Within HSE06 hybrid DFT, ScPtP (P-6m2) is found to have a density of states within about 0.2 eV of the Fermi energy of 0.308 states/eV per atom, an average band velocity magnitude at EF of 6.476 10⁵ m/s, a Voigt–Reuss–Hill shear modulus of 44.17 GPa, an E_VRH of 120.6 GPa, an elastic stiffness constant C11 of 279.5 GPa and an elastic stiffness constant C12 of 225.3 GPa.

InAl₃As₄ (No. 215) (+1.6% uniaxial strain along [001]) was studied in DFT (PBEsol) (remark: without LO-TO splitting), where its highest Γ-point phonon frequency equals 361 cm⁻¹.